Simulation summary

DFT-r2SCAN gives cubic Cs2HgS (space group No. 225) a GH of 8.10 GPa, a polycrystalline Young's modulus (Hill) of 20.95 GPa, an elastic constant C11 of 23.90 GPa, an elastic constant C12 of 13.44 GPa and an elastic constant C44 of 10.85 GPa.
PET-MAD-S 1.6 (machine-learned potential) predicts that tetragonal TaRuCN (space group No. 123) has a GH of 67.58 GPa, a polycrystalline Young's modulus (Hill) of 188.7 GPa, an elastic constant C11 of 400.4 GPa, an elastic constant C12 of 345.1 GPa, an elastic constant C13 of 171.3 GPa and an elastic constant C33 of 542.2 GPa.